Within DFT (r2SCAN), oxygen at the nitrogen position in MoTaN [#129] (site fraction 1/8) is found to have a substitution energy of -0.85 eV.
Within hybrid DFT (HSE06), the (11-20) surface plane of SiGe [#164] (hydrogen-terminated film, 4.0 Å thick) is found to have a calculated band-gap energy of 3.43 eV. Experimentally, Si0.5Ge0.5 (alloy, amorphous) has an optical gap of 1.45 eV (film, hydrogenated a-Si,Ge:H, about 50 at.% Ge, glow discharge, Tauc plot).
A neutral As vacancy in Ga3AsSb2 [I-4m2] (30-atom cell, from the pure elements) was studied in DFT (r2SCAN), where its formation enthalpy equals 3.59 eV.
Within DFT-PBEsol, GaHfP2F [Amm2] is found to have a calculated band-gap energy of 0.00 eV.
A neutral P vacancy (site 3 of 5) in In3Al2P5 [Cm] (30-atom cell, from the pure elements) was studied in revPBE+D3(BJ) (remark: doubtful: it includes the strain energy of another functional's geometry), where its formation enthalpy equals 4.59 eV.
The (100) surface plane of SnHfO4 [#12] (thickness t = 15.8 Å) was studied in MACE-MPA-0 (machine-learned potential), where its specific surface energy equals 1.26 J/m^2.
A (111) slab of Fe3Pt (slab thickness of about 8 Å) was studied in DFT (r2SCAN), where its average DOS within approximately ±0.2 eV of the Fermi level equals 1.100 states/eV per atom, its electron spin polarization in an energy window around EF equals -66.88 % and its maximum site-projected spin moment equals 3.152 μB.
Within MACE-MPA-0 (machine-learned potential), a neutral silicon vacancy defect (site 2 of 2) in ZrHfSi2O8 [#82] (24-atom supercell, referenced to the pure elements) is found to have a formation enthalpy of 13.23 eV.
The (11-20) surface plane of Co2AsI [#187] (thickness t = 10.8 Å) was studied in DFT-PBEsol, where its average DOS within approximately ±0.2 eV of the Fermi level equals 1.035 states/eV per atom.
A 2D slab of Sn2Ge6S3Se5 [#6] (1-layer) was studied in DFT (LDA), where its directional harmonic mean hole mass ⟨1/mh*⟩⁻¹ equals 0.224 m_0.
Nb3TaC4 [#221] was studied in DFT (LDA), where its enthalpy of mixing ΔH_mix from the Fm-3m end members TaC and NbC equals -2.225 meV per atom.
Within DFT-PBE, a neutral tellurium vacancy defect (site 2 of 4) in Cd4MgSTe4 [#8] (30-atom supercell, referenced to the pure elements) is found to have a formation enthalpy of 2.52 eV.
Aluminum at the molybdenum position in MoWS4 [#59] (12.5% Al doping) was studied in r2SCAN+D3(BJ), where its total magnetization of the cell equals 1.001 μB and its maximum site-projected spin moment equals 0.374 μB.
Within DFT-PBEsol, Sn5GeSi4 [#8] is found to have an average DOS within approximately ±0.4 eV of the Fermi level of 0.189 states/eV per atom.
Within DFT (r2SCAN), a sheet of Ta2MoO8 (remark: doubtful) is found to have a directional harmonic mean hole mass ⟨1/mh*⟩⁻¹ of 5.063 m_0.
ZrHfN2 [#164] was studied in DFT-PBEsol, where its lattice parameter along the a axis equals 3.141 Å and its c lattice constant equals 10.83 Å.